compound  symmetry  method  result
WNbS$_3$Se  R3m  rev-vdW-DF2  density of states within about 0.2 eV of the Fermi energy 0.472 states/eV per atom
MoV$_2$S$_4$Se$_2$  P-6m2  r²SCAN+rVV10  density of states within about 0.2 eV of the Fermi energy 0.222 states/eV per atom; spin polarization near E$_F$ -50.57 %; highest spin magnetic moment among all atomic sites 1.037 μ_B